Crystal  System  Theory  Remark  Transition-state destabilisation relative to the clean surface, both energies referenced to the gas (positive = less stable) [eV]
the reaction RuO2* → RuO* + O* on Ru(0001) precovered with 3.9 CO per nm²  1.02 nm² cell  RPBE//rev-vdW-DF2  the clean surface was searched harder than the layer  0.71
F–H bond scission in adsorbed HF to give adatoms on carbon-precovered Mo(110) (11.6 C atoms/nm²)  surface cell area 1.12 nm²  rev-vdW-DF2  this method missed its lab check on clean surfaces' barriers; the layer has a lower arrangement that the search missed; the surface itself rearranges; counts from the reactant's rearranged layer; the search may have missed a lower arrangement of the layer; may include a further rebuilding of the surface  0.10